{"formula": "reconstructed hydroxylated tetragonal SrTiO3(001), SrO-terminated, with OH bridging two Sr and lattice OH, after adsorbing 6.6 HF per nm²", "case": "A = 1.21 nm² per surface cell", "xc": "HSE06//r2SCAN+rVV10", "remark": "a rebuilt layer, which a real surface needn't reach", "highest occupied level of the slab's upper half (relative to vacuum) [eV]": -6.86, "lowest unoccupied level of the slab's upper half (relative to vacuum) [eV]": -3.05}